GGA-PBE gives tetragonal PtFeCo₃Ni₃ (P4mm) (-0.5% (001) biaxial strain) a density of states N(E) averaged over approximately EF ± 0.2 eV of 1.143 states/eV per atom, a spin polarization near EF of -65.70 %, a maximum spin magnetic moment on a single atom of 2.726 μ_B, an energy relative to the unstrained structure of 0.602 meV atom⁻¹ and an average in-plane normal stress (+ tensile, − compressive) of -1.318 GPa.
PBE+U predicts that cubic perovskite PbSnO₃ (Pm3̄m) (remark: doubtful) has a directionally averaged hole effective mass (harmonic mean) of 1.512 m_0.
GGA-PBE gives cubic HoBi (Fm3̄m) (+1.5% [110]/[001] shear strain) a magnetic moment per atom of 1.87 μB/atom.
optB88-vdW predicts that rhombohedral InLiH₂F₂ (R3m) has a formation energy per atom of -1.37 eV/atom.